DFT results

| compound | symmetry | method | result |
|---|---|---|---|
| Hf3UN4 | R-3m, no. 166 | DFT (r2SCAN) | μ_0M_s 0.24 T; Fermi-level spin polarization 19 % |
| ScHfZnAl | P4mm | DFT (r2SCAN) | average partial charge on scandium by Bader partitioning 1.35 e; average partial charge on hafnium by Bader partitioning 0.86 e; average partial charge on zinc by Bader partitioning -1.14 e; average partial charge on aluminum by Bader partitioning -1.06 e |
| Ba12SrAu7 | R-3 | DFT (r2SCAN) | Ba 5p orbital occupancy per atom 6.0; occupied Ba 5p band centre relative to E_F -14.62 eV; Au 5d orbital occupancy per atom 9.8; occupied Au 5d band centre relative to E_F -4.86 eV |
| LaPt4Si12 | Im-3 | DFT (r2SCAN) | interband imaginary permittivity ε″ at 0.5 eV 109; interband imaginary permittivity ε″ at 0.75 eV 67; interband imaginary permittivity ε″ at 1 eV 43; interband imaginary permittivity ε″ at 1.25 eV 22; interband imaginary permittivity ε″ at 1.5 eV 13; interband imaginary permittivity ε″ at 2 eV 11 |
| La3Ga2 | C2/c | DFT (r2SCAN) | stiffness coefficient c44 26.0 GPa; stiffness coefficient c55 22.4 GPa; stiffness coefficient c66 28.5 GPa; stiffness coefficient c15 -8.3 GPa; stiffness coefficient c25 10.6 GPa; stiffness coefficient c35 2.1 GPa |
| SnHfY | P4/nmm, no. 129 | DFT (r2SCAN) | E_f -0.63 eV/atom |
| Au6SrGe | R-3m, no. 166 | DFT (r2SCAN) | minimum Au–Ge interatomic distance 2.54 Å; minimum Sr–Au interatomic distance 3.36 Å |
| Rb3Gd(BO3)2 | P-3m1 | r2SCAN shifted to the HSE06 gap | ordinary refractive index at 589 nm 1.69; index of refraction along c at a wavelength of 589 nm 1.65 |
| K4PbPu3O12 | R-3 | r2SCAN+U | average Bader volume per K atom 18.7 Å^3; average Bader volume per Pb atom 19.8 Å^3; average Bader volume per Pu atom 14.0 Å^3; average Bader volume per O atom 15.3 Å^3 |
| Tb5Tl3 | I4/mcm | DFT (r2SCAN) | 5d-projected local density of states at the Fermi level per eV per terbium atom 0.74; 6s-projected local density of states at the Fermi level per eV per thallium atom 0.015; 6p-projected local density of states at the Fermi level per eV per thallium atom 0.25 |
| CuIrNi2 | Pmm2, no. 25 | DFT (r2SCAN) | mean atomic volume 11.8 A^3/atom |
| Cr4OF11 | P1, no. 1 | r2SCAN+U | E_f -2.86 eV/atom |
| SrMg3P4O14 | P21/c, no. 14 | DFT (r2SCAN) | mean atomic volume 11.5 A^3/atom |
| Fe5NbP6O24 | P1, no. 1 | r2SCAN+U | μ_0M_s 0.13 T |
| Au2MnCl8 | C2/c, no. 15 | r2SCAN+U+rVV10 | magnetic moment per atom 0.00 Bohr magnetons per atom |
| V2TlNaCl8 | R-3, no. 148 | r2SCAN+U+rVV10 | mean atomic volume 26.6 A^3/atom |